Calculated properties

We ran r²SCAN + Landauer transport on B at the Σ13 (510)[001] symmetric tilt grain boundary in bcc W (interstitial, 1.3 solute atoms per nm²) (remark: this method missed its lab check on pure metals' clean boundaries; may not be converged) and found that its solute contribution to the specific grain boundary resistance is -0.060 fΩ m², its RA is 0.729 fΩ m², its mean electron reflection probability is 39.1 % and its conductance per area from the Landauer formula is 0.5359 ×10¹⁵ S/m².